Computed values

## clean TiN(100), H2 adsorbed on a full inhibitor layer of butylamine (bound by BuNH2 → C4H10N* + ½ H2; 5.6 per nm²), 1.78 nm² cell
r²SCAN+rVV10 results
nearest-neighbour distance from the molecule's H to surface Ti: 2.14 angstrom
max. intramolecular H-H elongation (adsorbed vs. gas phase): 3 %
net Bader charge of the adsorbed molecule: -0.02 e